DFT results

rhombohedral ordered PbS<sub>0.5</sub>Se<sub>0.5</sub> [R-3m], (11-20) surface, 6.5 Å film by MACE-MPA-0 (machine-learned potential) → E<sub>surf</sub> 0.4 J/m2
trigonal GeSi<sub>3</sub>C<sub>3</sub>Sn [P3m1], (11-20) surface, 8.3 Å film by r²SCAN+SOC (remark: doubtful: it includes the strain energy of another functional's geometry) → E<sub>surf</sub> 0.9 J/m2
cubic InP [F-43m], (110) surface, 12.5 Å film by PBEsol → E<sub>surf</sub> 0.7 J/m2 [experiment: surface energy = 0.86 J/m² (single crystal, (110) face, indentation bend fracture)]
monoclinic ordered Hf<sub>0.5</sub>Zr<sub>0.5</sub>O<sub>2</sub> [P2<sub>1</sub>/c], (001) surface, 10.8 Å film by PBEsol (remark: doubtful: it includes the strain energy of another functional's geometry) → E<sub>surf</sub> 1.4 J/m2
orthorhombic ordered Hf<sub>0.5</sub>Zr<sub>0.5</sub>TiN [Cmmm], (100) surface, 10.4 Å film by r²SCAN (remark: doubtful: it includes the strain energy of another functional's geometry) → E<sub>surf</sub> 2.2 J/m2
cubic double perovskite Ba<sub>2</sub>CaMoO<sub>6</sub>, (110) surface, 8.8 Å film by PET-OMAD-S (machine-learned potential) → E<sub>surf</sub> 1.0 J/m2
rutile GeO<sub>2</sub>, (001) surface, 7.3 Å film by rigid-ion Morse (force field) → E<sub>surf</sub> 2.7 J/m2
cubic TaC [F-43m], (110) surface, 6.8 Å film by PET-OMAD-S (machine-learned potential) → E<sub>surf</sub> 2.5 J/m2 [experiment: TaC (phase not stated): mean surface energy = 1.29 J/m² (1373 K)]
tetragonal Co<sub>2</sub>Sb [P4/nmm], (100) surface, 3.7 Å film by LDA (remark: doubtful: it includes the strain energy of another functional's geometry) → E<sub>surf</sub> 1.7 J/m2
B2 NiAl [Pm-3m], (110) surface, 12.1 Å film by PBEsol → E<sub>surf</sub> 1.8 J/m2
GeSiCSn [P3m1], (11-20) surface, 7.4 Å film by WC (remark: doubtful: it includes the strain energy of another functional's geometry) → E<sub>surf</sub> 0.9 J/m2
hexagonal TiNbN<sub>2</sub> [P-6m2], (11-20) surface, 5.8 Å film by PBE (remark: doubtful: it includes the strain energy of another functional's geometry) → E<sub>surf</sub> 2.8 J/m2
CsCl-type RuSi [Pm-3m], (110) surface, 8.2 Å film by PBEsol → E<sub>surf</sub> 2.0 J/m2
cubic RuCuAl [F-43m], (110) surface, 7.9 Å film by PET-OMAD-S (machine-learned potential) → E<sub>surf</sub> 1.6 J/m2
rhombohedral PbCdTe<sub>2</sub> [R-3m], (11-20) surface, 8.8 Å film by PW91 (remark: doubtful: it includes the strain energy of another functional's geometry) → E<sub>surf</sub> 0.1 J/m2
BaSrF2I2 [R-3m], (11-20) surface, 6.4 Å film by PET-MAD-S 1.6 (machine-learned potential) → E<sub>surf</sub> 0.2 J/m2
monoclinic ordered Ga<sub>0.75</sub>Al<sub>0.25</sub>As [Cm], (010) surface, 10.2 Å film by SCAN (remark: doubtful: it includes the strain energy of another functional's geometry) → E<sub>surf</sub> 0.7 J/m2
orthorhombic ordered W<sub>0.5</sub>Mo<sub>0.5</sub>Ge<sub>0.5</sub>Si<sub>1.5</sub> [Amm2], (010) surface, 4.6 Å film by WC (remark: doubtful: it includes the strain energy of another functional's geometry) → E<sub>surf</sub> 2.2 J/m2
half-Heusler TaFeSb [F-43m], (110) surface, 6.3 Å film by WC (remark: doubtful: it includes the strain energy of another functional's geometry) → E<sub>surf</sub> 2.4 J/m2
α-ScHO2 [Pnma], (010) surface, 8.1 Å film by PBE → E<sub>surf</sub> 1.3 J/m2
hexagonal SrIn<sub>2</sub>P<sub>2</sub> [P6<sub>3</sub>/mmc], (11-20) surface, 4.1 Å film by PBE (remark: doubtful: it includes the strain energy of another functional's geometry) → E<sub>surf</sub> 0.6 J/m2
orthorhombic W<sub>3</sub>Ge<sub>2</sub>Si<sub>4</sub> [Fmm2], (100) surface, 6.9 Å film by PET-OMat-S (machine-learned potential) → E<sub>surf</sub> 1.8 J/m2
trigonal ordered In<sub>0.5</sub>Al<sub>0.5</sub>N [P3m1], (11-20) surface, 6.6 Å film by PBEsol+D3 (remark: doubtful: it includes the strain energy of another functional's geometry) → E<sub>surf</sub> 1.9 J/m2
LiCl [P63mc], (11-20) surface, 11.8 Å film by PBE+D3(BJ) (remark: doubtful: it includes the strain energy of another functional's geometry) → E<sub>surf</sub> 0.3 J/m2
orthorhombic NaBF<sub>4</sub>, (001) surface, 10.4 Å film by PBE+D3(BJ) (remark: doubtful: it includes the strain energy of another functional's geometry) → E<sub>surf</sub> 0.2 J/m2
MnBi [P63/mmc], (10-10) surface, 11.2 Å film by PBEsol (remark: doubtful: it includes the strain energy of another functional's geometry) → E<sub>surf</sub> 0.9 J/m2
R-Nb<sub>2</sub>O<sub>5</sub>, (100) surface, 19.3 Å film by PET-OMat-S (machine-learned potential) → E<sub>surf</sub> 0.6 J/m2
epsilon-Cu<sub>3</sub>Sn [Pmmn], (100) surface, 6.4 Å film by LDA (remark: doubtful: it includes the strain energy of another functional's geometry) → E<sub>surf</sub> 1.3 J/m2
hexagonal LiFeN [P6<sub>3</sub>mc], (11-20) surface, 4.4 Å film by PET-OMat-S (machine-learned potential) → E<sub>surf</sub> 1.3 J/m2
trigonal YbMg<sub>2</sub>Sb<sub>2</sub> [P-3m1], (0001) surface, 14.8 Å film by PBEsol → E<sub>surf</sub> 0.6 J/m2
α2-Ti<sub>3</sub>Al, (0001) surface, 6.9 Å film by PBEsol → E<sub>surf</sub> 2.2 J/m2
monoclinic HfWO<sub>4</sub> [P2<sub>1</sub>/c], (001) surface, 10.2 Å film by PET-OMat-S (machine-learned potential) → E<sub>surf</sub> 1.4 J/m2